PdPt$_5$Cu$_2$ (I4/mmm, tetragonal) by PET-OMat-S (machine-learned potential) -> aggregate shear-wave velocity V$_S$ 1.923 km s⁻¹, Debye temperature (elastic) 263.3 K